1. 1T-HfSe2 (No. 164), two-dimensional crystal, 2-layer stack: HSE06@PBE electron affinity 4.68 eV
2. GaIn4Sb5 (Imm2): PET-OMAD-S (machine-learned potential) atomic volume 33.3 Å^3/atom